DFT results

With r²SCAN, we obtain for ordered Rb0.5K0.5TaO3 (P4/mmm, No. 123) a calculated density of 7.46 g/cc, an energy relative to the most stable decomposition products of 11 meV per atom and an atomisation energy per atom of 6.33 eV atom⁻¹. Calculations on NaB2AsO6 (P-31c) with r²SCAN yield a calculated density of 3.64 g/cc, an energy relative to the most stable decomposition products of 34 meV per atom and an atomisation energy per atom of 5.41 eV atom⁻¹. Calculations on RbCu3P (P4/nmm, No. 129) with r2SCAN+rVV10 yield a calculated density of 4.53 g/cc, an energy relative to the most stable decomposition products of 86 meV per atom, an atomisation energy per atom of 3.50 eV atom⁻¹ and a total density of states (TDOS) at EF of 0.54 per eV per atom. With r²SCAN, we obtain for MgPd2Sn2 (P-4m2, No. 115) a calculated density of 6.70 g/cc, an energy relative to the most stable decomposition products of 290 meV per atom, an atomisation energy per atom of 3.55 eV atom⁻¹ and a total density of states (TDOS) at EF of 0.48 per eV per atom. Calculations on Sm2CoAlO6 (R-3, No. 148) with r2SCAN+U yield a calculated density of 7.70 g/cc and an energy relative to the most stable decomposition products of 5 meV per atom. With r²SCAN, we obtain for YAgSb2 (P4/nmm, No. 129) a calculated density of 7.43 g/cc, an energy relative to the most stable decomposition products of -5 meV per atom, an atomisation energy per atom of 3.72 eV atom⁻¹ and a total density of states (TDOS) at EF of 0.27 per eV per atom. Calculations on SrPt (Pm-3m, No. 221) with r²SCAN yield a calculated density of 9.58 g/cc, an energy relative to the most stable decomposition products of 113 meV per atom, an atomisation energy per atom of 4.53 eV atom⁻¹ and a total density of states (TDOS) at EF of 0.14 per eV per atom. With r²SCAN, we obtain for CsZn4Sb3 (R-3m, No. 166) a calculated density of 5.56 g/cc, an energy relative to the most stable decomposition products of 33 meV per atom, an atomisation energy per atom of 1.99 eV atom⁻¹ and a total density of states (TDOS) at EF of 0.13 per eV per atom. Calculations on BaGe(BO3)2 (R-3, No. 148) with r²SCAN yield a calculated density of 4.63 g/cc, an energy relative to the most stable decomposition products of 30 meV per atom and an atomisation energy per atom of 6.11 eV atom⁻¹. Calculations on Ga2Te3 (Imm2, No. 44) with r2SCAN+rVV10 yield a calculated density of 5.51 g/cc, an energy relative to the most stable decomposition products of 11 meV per atom and an atomisation energy per atom of 3.06 eV atom⁻¹. Experiment gives Ga2Te3 (F-43m) a cohesive energy of 3.04 eV per atom (heats of formation). Experiment gives Ga2Te3 (zinc blende, F-43m) a density of 5.57 g/cm³. With GGA-PBEsol, we obtain for Li2MgGa2 (R-3m) a calculated density of 3.71 g/cc and a total density of states (TDOS) at EF of 0.22 per eV per atom. Calculations on Li3Tl2 (I4/mmm, No. 139) with r²SCAN yield a calculated density of 7.28 g/cc, an energy relative to the most stable decomposition products of 12 meV per atom, an atomisation energy per atom of 2.04 eV atom⁻¹ and a total density of states (TDOS) at EF of 0.27 per eV per atom.